First-principles data

crystal  space group  method  shear modulus [GPa]  Young's modulus [GPa]
Li3TlCl6  R3  r²SCAN  12  32
Hf2ZrIrN  Cmcm  r²SCAN  92  238
ZnBeO2  I-42d  r²SCAN  89  229
Sc3InS6  I41/amd  r²SCAN  27  70
Zr3AlN  Cmcm  r²SCAN  98  240
Ba3TiO5  I4/mcm  r²SCAN  38  98
SrNi2V2O8  I4_1cd  r2SCAN+U  52  132
GdCo4B4  P42/nmc  r²SCAN  114  294
Bi16Ni7VO48  C2/m  r2SCAN+U  68  177
trirutile NiTa2O6  -  r2SCAN+rVV10  94  247
La2O(CN2)2  C2/c  r²SCAN  39  103
Li5ScO4  Pbca  r²SCAN  45  111
Sr4Mg3Au  P4/mmm  r²SCAN  12  31
Ti3Ru4Si  R-3m  r²SCAN  132  337
Mg17Al11Sn  Cm  r²SCAN  26  67
trigonal In2S3  -  r2SCAN+rVV10  21  54
ScTi2N2  R-3m  r²SCAN  103  263
Ta3Ge  I-4  r²SCAN  78  208
Na3AgSe2  Ibam  r²SCAN  12  31
CoAl31Bi16Sb16  C2  r2SCAN+rVV10  24  63
La3ScO  Pm-3m  r2SCAN+rVV10  32  81
Ni3Bi2S2  C2/m  r²SCAN  20  54
BaMgSi  P4/nmm  r²SCAN  26  62
SrLa3MgAlO8  Amm2  r²SCAN  90  225